Computed values

[r2SCAN] SrSn2 (space group R-3m): ρ = 5.29 g cm⁻³, E_hull (compound itself excluded from the hull) = 13 meV/atom, cohesive energy per atom = 3.36 eV atom⁻¹, electronic DOS g(EF) = 0.12 per eV per atom
[r2SCAN] HoNiPb (space group F-43m): ρ = 10.76 g cm⁻³, electronic DOS g(EF) = 1.25 per eV per atom
[r2SCAN+rVV10] chalcopyrite MgSnSb2: ρ = 4.67 g cm⁻³, E_hull (compound itself excluded from the hull) = 21 meV/atom, cohesive energy per atom = 2.89 eV atom⁻¹
[r2SCAN] SrCuIn5 (space group P4mm), no spin: ρ = 6.74 g cm⁻³, cohesive energy per atom = 2.81 eV atom⁻¹, electronic DOS g(EF) = 0.253 per eV per atom
[r2SCAN] calcium tin oxide Ca3SnO4 (space group P21/c, no. 14): ρ = 3.85 g cm⁻³, E_hull (compound itself excluded from the hull) = 103 meV/atom, cohesive energy per atom = 5.31 eV atom⁻¹
[r2SCAN+rVV10] calcium tin selenide CaSn3Se4 (space group Pm-3m, no. 221): ρ = 5.55 g cm⁻³, E_hull (compound itself excluded from the hull) = 34 meV/atom, cohesive energy per atom = 3.84 eV atom⁻¹, electronic DOS g(EF) = 0.01 per eV per atom
[r2SCAN+U] NaV(SO4)F2 (space group P21/c, no. 14): ρ = 2.96 g cm⁻³, E_hull (compound itself excluded from the hull) = 6 meV/atom
[r2SCAN+rVV10] zinc manganese tungsten sulfide Zn2MnWS6 (space group P1, no. 1): ρ = 4.80 g cm⁻³, E_hull (compound itself excluded from the hull) = 75 meV/atom, cohesive energy per atom = 4.20 eV atom⁻¹
[r2SCAN] thallium palladium oxide TlPd2O3 (space group R-3m, no. 166): ρ = 8.16 g cm⁻³, cohesive energy per atom = 3.72 eV atom⁻¹
[r2SCAN+rVV10] PtGa2SiS6 (space group P21/c): ρ = 4.00 g cm⁻³, E_hull (compound itself excluded from the hull) = 56 meV/atom, cohesive energy per atom = 4.23 eV atom⁻¹
[r2SCAN+rVV10] ZnIn2P2Te (space group Pmn21, no. 31): ρ = 5.10 g cm⁻³, E_hull (compound itself excluded from the hull) = 3 meV/atom, cohesive energy per atom = 3.17 eV atom⁻¹
[r2SCAN] CaMgCoSnS4 (space group Cmc21): ρ = 3.68 g cm⁻³, E_hull (compound itself excluded from the hull) = 160 meV/atom, cohesive energy per atom = 4.07 eV atom⁻¹
[r2SCAN] AlSi3N5 (space group P21, no. 4): ρ = 3.15 g cm⁻³, cohesive energy per atom = 5.89 eV atom⁻¹
[r2SCAN] magnesium neptunium ruthenium oxide MgNpRuO6 (space group P-1, no. 2): ρ = 7.22 g cm⁻³, E_hull (compound itself excluded from the hull) = 22 meV/atom, cohesive energy per atom = 5.67 eV atom⁻¹
[r2SCAN] LiB3O5 (space group P21, no. 4): ρ = 3.04 g cm⁻³, E_hull (compound itself excluded from the hull) = 75 meV/atom, cohesive energy per atom = 6.33 eV atom⁻¹ [experiment: LiB3O5 (Pna21): density = 2.47 g/cm³ (298 K)]
[r2SCAN] aluminum germanide Al6Ge (space group Cmcm, no. 63): ρ = 3.26 g cm⁻³, E_hull (compound itself excluded from the hull) = 179 meV/atom, cohesive energy per atom = 3.45 eV atom⁻¹, electronic DOS g(EF) = 0.38 per eV per atom
[r2SCAN+U] Cu2(BO3)(NO3) (space group C2): ρ = 4.04 g cm⁻³, E_hull (compound itself excluded from the hull) = 69 meV/atom
[r2SCAN] thorium titanium oxide ThTiO4 (space group I41/a, no. 88): ρ = 7.27 g cm⁻³, E_hull (compound itself excluded from the hull) = 17 meV/atom, cohesive energy per atom = 7.41 eV atom⁻¹
[r2SCAN+rVV10] Y2Cr2S5 (space group P21/c): ρ = 4.13 g cm⁻³, E_hull (compound itself excluded from the hull) = 35 meV/atom, cohesive energy per atom = 5.22 eV atom⁻¹
[r2SCAN] Cs6MgTl6Sn6 intermetallic (space group R-3, no. 148): ρ = 5.78 g cm⁻³, E_hull (compound itself excluded from the hull) = 25 meV/atom, cohesive energy per atom = 2.24 eV atom⁻¹
[PBEsol] ScZrFe3Ru intermetallic (space group R3m, no. 160): ρ = 7.88 g cm⁻³, E_hull (compound itself excluded from the hull) = 46 meV/atom, electronic DOS g(EF) = 0.92 per eV per atom
[HSE06] Mn2O2(BO3) (space group Cmcm, no. 63): ρ = 4.28 g cm⁻³, E_hull (compound itself excluded from the hull) = 142 meV/atom
[r2SCAN] YScMnNiIr (space group P21/m, no. 11): ρ = 8.02 g cm⁻³, E_hull (compound itself excluded from the hull) = 28 meV/atom, cohesive energy per atom = 5.23 eV atom⁻¹, electronic DOS g(EF) = 0.51 per eV per atom
[r2SCAN] SrAg2SnO4 (space group Pc): ρ = 6.71 g cm⁻³, E_hull (compound itself excluded from the hull) = 61 meV/atom, cohesive energy per atom = 4.31 eV atom⁻¹, electronic DOS g(EF) = 0.08 per eV per atom